Simulation summary

## Ba₂Sc₂O₅ (Ima2)
an optimally tuned hybrid (PBE-based) results
tuned short-range Fock exchange fraction α: 24.0 %
Wannier spread Ω of the orbital used for tuning: 1.66 Å²

## wolframite-type ScNbO₄
an optimally tuned hybrid (PBE-based) results
tuned short-range Fock exchange fraction α: 23.1 %
Wannier spread Ω of the orbital used for tuning: 1.11 Å²

## CdInAsS (R3m)
an optimally tuned hybrid (PBE-based) results
tuned short-range Fock exchange fraction α: 27.0 %
Wannier spread Ω of the orbital used for tuning: 3.79 Å²

## Ag₂GeTe₂Se (Cmc2₁)
an optimally tuned hybrid (PBE-based) results
tuned short-range Fock exchange fraction α: 30.5 %
Wannier spread Ω of the orbital used for tuning: 3.09 Å²

## chalcopyrite MgSnP₂
an optimally tuned hybrid (PBE-based) results
tuned short-range Fock exchange fraction α: 23.6 %
Wannier spread Ω of the orbital used for tuning: 2.93 Å²

## SrGeSe₂ (Pmc2₁)
an optimally tuned hybrid (PBE-based) results
tuned short-range Fock exchange fraction α: 28.3 %
Wannier spread Ω of the orbital used for tuning: 2.65 Å²

## Nb₂Sb₄O₁₅ (P2₁)
an optimally tuned hybrid (PBE-based) results
tuned short-range Fock exchange fraction α: 23.1 %
Wannier spread Ω of the orbital used for tuning: 0.98 Å²

## SnGeO₄ (I4₁md)
an optimally tuned hybrid (PBE-based) results
tuned short-range Fock exchange fraction α: 25.0 %
Wannier spread Ω of the orbital used for tuning: 0.84 Å²